At the HSE06-D3(BJ)//r2SCAN+rVV10 with a ωB97M-V cluster correction level, the etch step (*Si)(*SiH)2Si(CH3) + HCl(g) → (*Si)(*SiH)SiCl(CH3) + *SiH2 (HCl breaking the Si-Si chain bond) on H-covered Si(110) with one adatom bound to each topmost Si (1.25 nm² supercell) (remark: not checked against measurements) shows an energy change on adsorption of the intact reactant (negative if bound) of -0.15 eV and a relative energy of the product (separated reactants = 0) of 1.30 eV.
At the GGA-PBEsol level, Cr migration by the interstitial mechanism in anatase TiO2 in I41/amd (path: the lowest for long-range travel, charge +3) (remark: a rival form or path lies close; not checked against measurements) shows a migration volume (positive if pressure raises the barrier) of -0.2 Å³.
At the HSE06 ΔSCF level, an O atom (bonded to 2 Si at 1.60 to 1.69 Å with an angle of 115°; 2.3 Å from the defect's centre; 2.8 Å into the amorphous SiO2 from the interface at the Si face (0001) of 4H-SiC) at interstitial H (charge -1; 3.1 Å into the amorphous SiO2 from the interface at the Si face (0001) of 4H-SiC) in a stack of 4H-SiC substrate with its polar faces covered by nitrided SiO<sub>2</sub> (remark: atoms' shifts narrowly missed their lab check; one small model of the interface) shows a ΔE<sub>B</sub>(O 1s) referenced to the average line position inside the a-SiO<sub>2</sub> layer without the defect of -2.21 eV.
According to ωB97X-D3(BJ), the gas-phase ligand exchange Ir(cod)Cp + Al(CH3)3 → Ir(CH3)(cod) + Al(CH3)2Cp (cod: 1,5-cyclooctadiene) has a ΔS<sub>r</sub>(T = 298 K, P = 1 bar) of 18.9 J/(mol K) and a ZPE correction to ΔH<sub>rxn</sub> of -1.3 kJ mol⁻¹.
At the r²SCAN level, an O atom (bonded to 1 In, 2 Ga and 1 Zn; 3.64 Å from the defect) at interstitial H (charge +1; as a hydroxyl; nearest metals Ga at 2.5 Å, In at 2.7 Å, In at 2.9 Å, Zn at 3.1 Å and Ga at 3.1 Å) in amorphous indium gallium zinc oxide with an atomic ratio of In:Ga:Zn = 2:3:1 (remark: such values missed their lab check; a learned potential made the glass; the sign means little, as η is near 1) shows an oxygen-17 quadrupolar coupling C_Q of -1.38 MHz and an electric-field-gradient (EFG) asymmetry η of 0.95.
At the PBEsol ΔSCF on r2SCAN+rVV10 geometries level, a surface O atom (bonded to Si, and to N of the adsorbate; 1.1 Å below the adsorbate-free surface's top heavy atom) beside adsorbed atomic N on non-crystalline SiO<sub>2</sub> carrying 4.1 OH per nm² of surface (surface concentration Γ = 0.69 nm⁻²) (remark: its lab check passed, but had no case like this; one small patch, and a learned potential made the glass; the surface is metastable, as it has a lower form; a bond of the surface opens) shows an O 1s core-level binding energy (CLBE, from the surface's pre-adsorption vacuum level, aligned to one measured peak) of 539.28 eV and an O 1s chemical shift referenced to the substrate's own O 1s line of 1.12 eV.
At the PBEsol on r2SCAN+rVV10 geometries level, a short-circuited W(110)/Hf<sub>0.5</sub>Zr<sub>0.5</sub>O<sub>2</sub>(001)/W(110) capacitor with a polar Pca2_1 film (8 cation monolayers, chemically ordered alloy, epitaxially strained bcc W, ideal abrupt monodomain, nonpolar reference cubic fluorite, Ta substituted for the electrode metal in the plane next to the film at the top interface) (remark: not checked against measurements; such voltages were far off in lab checks, mostly with the wrong sign) shows a built-in voltage V<sub>bi</sub> (top minus bottom electron barrier, D = 0) of -0.30 V.
According to HSE, a B–Al defect pair (B<sub>C</sub>–Al<sub>C</sub>) in cubic diamond (C) (charge +1, spin 1/2, about Cs symmetry, nucleus: C with 3 C at 1.50 to 1.52 Å and 1 Al at 1.80 Å, 2.88 Å from the atom with the most spin, mean of 2 alike) (remark: probably depends on the cell's size) has a ¹³C hyperfine tensor eigenvalue with the smallest absolute value of -0.45 MHz, a middle principal component of the carbon-13 HFC tensor (ordered by magnitude) of -0.68 MHz, a largest-magnitude principal component of the carbon-13 HFC tensor of 20.2 MHz and a core-polarization contribution to the ¹³C isotropic hyperfine coupling constant of -7.62 MHz.
At the r2SCAN+rVV10 level, Zn_5 on NH-terminated TiN(111), NH filling every site of the next N layer (best structure from the search, no reaction with the substrate) (remark: this method missed its lab check; includes a change of depth between the clusters; an idealized termination) shows a ΔE of fission into supported clusters of size 3 and 2 of 1.47 eV.
At the DLPNO-CCSD(T)/CBS//B3LYP-D4 plus ωB97M-V/SMD solvation level, the aqueous oxidation of the Si-H bond of Si(CH3)3-H (a cluster model of hydrogen-rich SiC or SiCO) by HO2⁻ (3 further explicit waters, etchant at 1 mol/L, a second alternative to the lowest path found, multistep oxidation) (remark: this method missed its lab check) shows a Gibbs energy of activation at 25 °C taken as the largest increase from the reactants or any preceding minimum of 102.0 kJ mol⁻¹.
According to r²SCAN, Ta-site Sb in amorphous Ta<sub>4</sub>N<sub>5</sub> (averaged over sites) (remark: not checked against measurements; a learned potential made the glass; some hops differ from the host atom's; other atoms move most in some hops; some hops don't start from their lowest state; sites were chosen for an easy hop of the host's atom) has a ΔE<sub>a</sub> vs Ta self-diffusion, vacancy hop (barrier difference − binding) of -0.24 eV.
According to r²SCAN, interstitial H in amorphous In2O3 (in cells of 150 atoms) (charge: -1, H–In bonds: 1.82 Å and 2.05 Å, nearest O to H: 2.33 Å) (remark: a learned potential made the glass; this method's wavenumbers just missed their lab check) has a top harmonic frequency among the H vibrations of 1587 cm-1 and a net charge on H by Bader partitioning of -0.45 e.
According to LAK on r2SCAN geometries, a Zn atom (bonded to 3 O and 1 H; to 4 O without the defect; 1.75 Å from the defect) at an O vacancy holding two H (charge 0; as two H on metals; the missing O was bonded to 1 Ga and 3 Zn; nearest metals Zn at 1.7 Å, Zn at 2.0 Å, Ga at 2.3 Å, Zn at 2.9 Å and Ga at 3.2 Å) in amorphous indium gallium zinc oxide with an atomic ratio of In:Ga:Zn = 1:3:2 (remark: such values missed their lab check; a learned potential made the glass) has a ⁶⁷Zn C_Q of -13.8 MHz.
At the RPBE at r2SCAN's lattice level, a vacancy–P defect pair (V<sub>Si</sub>–P<sub>C</sub>) in 4H-SiC (4H host, defect with charge -3 and trigonal C3v symmetry) shows an average P–Si bond length over 3 bonds to the defect P of 2.213 Å.
According to r2SCAN on r2SCAN+rVV10 geometries, the adsorbed product of the step NH2* → NH* + H* (earlier: NH2 is adsorbed alone) on clean Ta(110) (surface concentration Γ = 0.81 nm⁻²) (remark: the product may have lower forms) has a work function after adsorption of 4.62 eV.
At the GGA-PBEsol level, diffusion of the interstitial N along the Σ5 (310)[001] symmetric tilt grain boundary in CsCl-type NiAl (remark: not checked against measurements) shows a ΔE<sub>seg</sub> (reference: same defect in bulk NiAl, negative = segregation favored) of -1.27 eV.